Simulation summary

* Al2InScO6 (R3, rhombohedral), ε_[0001] = -3%, uniaxial: SevenNet-0 (machine-learned potential) E_strained − E_unstrained 5.624 meV/atom, stress along the uniaxial loading direction (positive for tension) -5.800 GPa